When LaRu2Si2B (space group No. 123) is calculated with optB88-vdW, the calculated electronic band gap is 0.00 eV.

When Ba3Hf2O7 (space group I4/mmm) is calculated with B3PW91, the calculated electronic band gap is 5.43 eV.

When CaCo3SnGe (space group No. 187) is calculated with DFT-HSE06, the calculated electronic band gap is 0.00 eV.

We ran GW (G₀W₀@HSE06) on H4GeNCl3 (space group No. 146) (pressure: 0.5 GPa) and found that its calculated electronic band gap is 4.44 eV.

We ran TASK on Ba2LaTaO6 (space group No. 148) (under biaxial strain of +2.4% in the (10-10) plane, other dimensions fixed) and found that its calculated electronic band gap is 4.82 eV.

When HfTe3 (space group P21/m) is calculated with HSE12s+SOC, the calculated electronic band gap is 0.00 eV.

We ran DFT-HSE06 on BeCd2Te3 (space group P3m1) (+2.4% biaxial strain in the (0001) plane, other dimensions held) and found that its calculated electronic band gap is 1.82 eV.

When Ta6CN5 (space group P-31m) is calculated with DFT-r2SCAN, the calculated electronic band gap is 0.00 eV.